DFT results

According to transition-state theory on ωB97M-V//r2SCAN+rVV10, aniline adsorbed on amorphous SiO2 with a methylated surface, used as a model of SiOCH, having 2.8 Si-CH3 and 1.4 OH per square nanometer (1.45 nm² cell, gas at 10 Pa) (remark: not checked against measurements; one patch of a glass that a learned potential made; the slab may have a lower form) has a log10 of the equilibrium fractional coverage by the intact molecule, ignoring reactions (250 °C) of -4.8.
At the transition-state theory on optB88-vdW//r2SCAN+rVV10 level, tetraisopropoxohafnium adsorbed on a full inhibitor layer of acetylacetone (enol) (bound by Hacac + NH2* → C5H7O2* + NH3; 3.4 per nm²), less one molecule per cell, on NH2/NH-terminated amorphous Si3N4 (4.3 NH2/nm², 4.3 NH/nm²) (1.16 nm² cell, gas at 10 Pa) (remark: not checked against measurements; crowded by its periodic images; one patch of a glass that a learned potential made; the slab has a lower form; with estimated vibrations) shows a log10 of the equilibrium fractional coverage by the intact molecule, ignoring reactions (250 °C) of -4.2.
At the transition-state theory on optB88-vdW//r2SCAN+rVV10 level, (ethylcyclopentadienyl)(pyrrolyl)ruthenium adsorbed on pristine W(110) (1.13 nm² cell, gas at 10 Pa) (remark: not checked against measurements; crowded by its periodic images; the adsorbed molecule has a nearly broken bond) shows a log10 of the equilibrium fractional coverage by the intact molecule, ignoring reactions (250 °C) of 0.0.
At the transition-state theory on r2SCAN+rVV10 level, tricarbonyl(1,3-cyclohexadiene)ruthenium adsorbed on pristine Ru(0001) (1.01 nm² cell, gas at 10 Pa) shows a log10 of the equilibrium fractional coverage by the intact molecule, ignoring reactions (250 °C) of 0.0.
According to transition-state theory on r2SCAN+rVV10, CF3C2H4SH adsorbed on clean TiN(100) (1.16 nm² cell, gas at 10 Pa) (remark: not checked against measurements) has a log10 of the equilibrium fractional coverage by the intact molecule, ignoring reactions (250 °C) of -4.9.